one Fe atom on a free-standing trigonal-prismatic (1H) WS2 monolayer lacking one S atom in the upper face and the S atom directly beneath it, at its adsorption site | r2SCAN+rVV10 | Bader charge of Fe: 0.34 e | Hirshfeld moment of Fe: 2.68 μB | net spin moment: 2 μB | shortest Fe-W distance: 2.50 Å